Simulation summary

[DFT-HSE06] wurtzite ZnO (P63mc), Ag on Zn's site next to N on O's site, charge 0, spin 1, about C1 symmetry, nucleus: N with 3 Zn at 1.97 to 2.08 Å and 1 Ag at 2.02 Å, part of the defect and with the most spin (remark: the ground state is unsure): p-orbital spin population in the atom's PAW sphere = 0.713 electrons
[r2SCAN on r2SCAN+rVV10 geometries] bare Si(100), with buckled dimers (p(2×2)), reacted MoO2Cl2 (split into ClMoO2 (on Si) and Cl (on Si)), coverage 0.85 per nm² (remark: other products may be lower): E_vac(with adsorbate) − E_vac(without adsorbate) = 0.19 eV
[binary-encounter-Bethe (BEB) theory on G0W0 levels//ωB97X-D3(BJ)] gaseous ReO(OMe), name: methoxooxorhenium (remark: not checked against measurements): peak total electron-impact ionisation cross-section = 12.0 Å², incident electron energy at maximum ionization cross section = 78 eV
[DFT-r2SCAN] Rh (Fm-3m, #225), beryllium on a lattice site (remark: not checked against measurements): Be defect formation energy (reference: elemental bulk Be) = -0.40 eV
[harmonic transition-state theory on rev-vdW-DF2] H loss from adsorbed CH₃OH to give CH₂OH* and H* on Ir(211) after preadsorption of 1.6 C5H5 per nm², periodic surface cell of 1.82 square nanometres (remark: this method missed its lab check on clean surfaces' barriers): log10 of the forward rate coefficient in s⁻¹ at 200 °C = 8.9, log10 of the forward rate coefficient in s⁻¹ at 300 °C = 9.6, log10 of the forward rate coefficient in s⁻¹ at 400 °C = 10.1, log10 of the reverse reaction rate per site in s⁻¹ at unit coverages and 300 °C = 2.8, log10(reaction probability per collision from the gas) at 300 °C, site blocking by the layer ignored = -0.5
[DFT-r2SCAN] 3C polytype of SiC (F-43m) with vanadium substituting for 3.12% of the carbon at a dopant density of 1.5×10²¹ cm⁻³, neutral impurities periodically arranged on sites of 3m symmetry, undoped crystal's r2SCAN cell dimensions, no spin-orbit interaction (remark: not checked against measurements; its carriers are neither clearly free nor bound; the conduction band edge is ill-defined): shift on doping of the fourth-lowest level into which the conduction band edge splits (majority spin) = 0.747 eV, spectral weight of the fourth-lowest level into which the conduction band edge splits (majority spin) = 14 %
[rev-vdW-DF2] the reaction CH3CH2OH* → CH3CHOH* + H* on Ru(0001) precovered with 9.8 CO per nm², 1.02 nm² cell (remark: the barrier may be too high, as the path starts above the reactants' lowest state): C-H separation at the saddle point for the dissociating bond = 1.70 Å, imaginary frequency of the transition state (magnitude, rigid slab) = 785 1/cm, net adsorbate charge at the transition state from Bader analysis = 0.07 e, ZPE correction to the forward barrier = -0.19 eV
[LC-ωPBE-D3(BJ)/SMD//B3LYP-D4] H₂F₃⁻ attack on a Si(CH₂SiH₃)(OH)₂-NHSiH₃ cluster representing SiCN with Si–N bond rupture in aqueous medium, 3 added explicit waters, c(etchant) = 1 mol/L, along the associative path (remark: this method missed its lab check; ωB97M-V's Si-N barriers are far below those from measured etch rates): Δ‡G at 25 °C (greatest increase from the reactants or any preceding local minimum) = 61.2 kJ/mol, log₁₀(k_TST/s⁻¹) per bond (25 °C, [etchant] = 1 M) = 2.1
[r2SCAN+rVV10//rev-vdW-DF2] reaction Ni(tmeda)(C2H5)Cl* → Ni(tmeda)(C2H4)Cl* + H* on Al-terminated Ni2Al3(10-11), tmeda: tetramethylethylenediamine (remark: the same calculation in rev-vdW-DF2 missed its lab check; a bond is so stretched that an adsorbate may be little more than its pieces; a pose with a barely broken bond is lower; further bonds break past the saddle): activation energy (Ea) relative to the adsorbed reactant state = 1.50 eV
[DFT (LDA)] perovskite BaTiO3 with 2 Pb for Ba in 8 formula units, one quasi-random cell, stress-free, space group Cm, pseudocubic axes a ≤ b ≤ c (remark: not checked against measurements; includes local shifts around the defects): average Ti polar off-centering along a = 0.048 Å, average b-axis polar displacement of titanium atoms = 0.048 Å, average polar displacement of Ti along c = 0.133 Å
[r2SCAN + T-matrix] diamond (C), gadolinium on a lattice site, uncharged, spin magnetic moment 1 μB (remark: not checked against measurements; leaves out scattering by the defect's spin or reorientation; the force constants are rough; its structure depends on the supercell's size): frequency of the lowest phonon-scattering resonance, sharp or broad, determined from scattering phase shifts = 2.2 THz
[harmonic transition-state theory on rev-vdW-DF2] CH₃CCH₃* dissociating to CH₃CCH₂* + H* on Al/Cu-terminated θ-CuAl₂(101) (remark: this method missed its lab check on barriers): log10 of the forward rate coefficient in s⁻¹ at 200 °C = 3.7, log10 of the forward rate coefficient in s⁻¹ at 300 °C = 5.3, log10 of the forward rate coefficient in s⁻¹ at 400 °C = 6.4, log10 of the reverse reaction rate per site in s⁻¹ at unit coverages and 300 °C = 3.5
[DFT-HSE06] silicon vacancy close to the interface between an Al₂O₃ overlayer and 4H-SiC(0001), 4.0 Å from the Al₂O₃/4H-SiC(000-1) interface (C face, interface 2), on the SiC side, site bonded to 4 C (remark: one site in one model; the defect moves or rebonds away from this site): total spin magnetisation in charge state +2 = 0.00 μB, shortest C-C distance across the vacancy in charge state +2 = 1.52 Å
[HSE06 on r2SCAN geometries] amorphous In-Zn-O with In:Zn = 1:2, O atom (bonded to 1 In and 3 Zn at 2.02 to 2.14 Å), quenched structure 3, no defects (remark: such values missed their lab check; a learned potential made the glass; the sign means little, as η is near 1): oxygen-17 quadrupolar coupling C_Q = -3.37 MHz
[DD-PBE0 on HSE06 geometries] hexagonal La2O3 (P-3m1), Hf on La's site next to Sr on La's site, charge +1, spin 1/2, about C1 symmetry, nucleus: Hf with 5 O at 2.01 to 2.12 Å, part of the defect, 3.1 Å from the atom with the most spin (remark: a lower, rearranged state exists; the isotropic part lacks core polarization): isotropic component of the ¹⁷⁷Hf hyperfine tensor = -11.8 MHz, axial part (A∥ − A_iso)/2 of the ¹⁷⁷Hf hyperfine tensor = -0.41 MHz
[ωB97X-D3(BJ)] isolated-molecule (gas-phase) reaction Al(CH₃CH(CH₃)O)(CH₃)₂ + CH₃OH → Al(CH₃O)(CH₃)₂ + CH₃CH(CH₃)OH: Al-O bond length in the first product (bond formed by the reaction) = 1.70 Å, Mayer bond order of the new Al-O bond in the first product = 1.14, q_Hirshfeld(Al) in product 1 = 0.62 e, new H–O bond length in the second product = 0.96 Å, MBO of the newly formed H–O bond in product 2 = 0.98
[r2SCAN on HSE06 geometries] rocksalt MgO, scandium-for-magnesium substitution complexed with a scandium-for-magnesium substitution, charge +1, spin 1/2, about D2h symmetry: total magnesium spin population = 0.03 electrons, total oxygen spin population = 0.18 electrons, total scandium spin population = 0.79 electrons
[DD-PBE0] single F-for-O substitution in an amorphous oxide with cation composition In:Ga:Zn = 1:3:2, O site originally coordinated by Ga (1.87 Å) and two In (2.07 and 2.07 Å) (remark: a learned potential made the glass; not checked against measurements; one site in one model): Fermi level, counted upwards from the conduction band minimum, at which the ion takes two electrons and parts into a neutral O vacancy and a distant ion (charge +1) = -0.35 eV
[rev-vdW-DF2 on r2SCAN+rVV10 geometries] hydrogenated amorphous silicon, with 10% H (modelled as H12Si108), reaction Si-H + HCl → Si-Cl + H2 of one molecule with one Si-H bond, at one 1.5 Å bond picked as typical, with the attacked Si bonded to H at 1.50, Si at 2.38, Si at 2.39 and Si at 2.41 Å, and the leaving H to 1 Si (remark: barely checked against measurements; a learned potential made the glass; some cells of the glass have a lower form; probably about 0.2 eV too low, to judge by coupled cluster on molecules): transition-state energy relative to the gas-phase molecule and pristine glass = 1.03 eV
[DFT-HSE06] C on Si's site with added H near the interface of nitrided SiO2 on the polar faces of 4H-SiC, interface 1 of nitrided SiO₂ on Si-face 4H-SiC (0001), 0.7 Å into the 4H-SiC (remark: one site in one model; the passivant doesn't stay bonded at the defect; this method missed its lab check): +1/0 CTL referenced to the 4H-SiC VBM = 1.53 eV, 0/-1 CTL referenced to the 4H-SiC VBM = 2.48 eV
[DFT-r2SCAN] wurtzite GaN (P6₃mc, #186), indium-for-gallium substitution complexed with a gallium vacancy, net spin moment: 2 μB for charge -1, 1 μB for charge -2, metastable defect configuration for charge -2 (remark: from an extrapolated curve; such barriers missed their lab check, and real ones can be far lower): classical hole-capture energy barrier from the crossing of the configuration-coordinate curves, initial charge -2 = 1.05 eV
[DFT-r2SCAN] an extra Bi atom in porous organosilicate glass (SiCOH) with two methyl groups to three Si, charge 0, mean over cells' lowest sites (remark: not checked against measurements; the glass is a bond-switching model): formation energy in the Bi-rich limit (bulk Bi reference) = 2.17 eV, E_sol (ref. free Bi atom) = -0.11 eV
[r2SCAN+rVV10] polar Pca2₁ ZrO₂ with cation-site fractions of 6.25% La and 3.12% Mo, all stresses relaxed to zero, one SQS model Zr₂₉La₂MoO₆₄, homogeneous (not domain-wall) switching with polar and spacer layers swapped: mean distance moved by the anions relative to the cations = 0.560 Å, effective anion charge averaged over the switching path = -1.97 e
[binary-encounter-Bethe (BEB) theory on G0W0 levels//ωB97X-D3(BJ)] gaseous P2, name: diphosphorus (remark: not checked against measurements): total electron-impact ionization cross section at 12 eV = 0.733 Å², total electron-impact ionization cross section at 15 eV = 2.19 Å², total electron-impact ionization cross section at 20 eV = 4.23 Å², total electron-impact ionization cross section at 30 eV = 6.56 Å², total electron-impact ionization cross section at 50 eV = 7.73 Å², total electron-impact ionization cross section at 70 eV = 7.57 Å²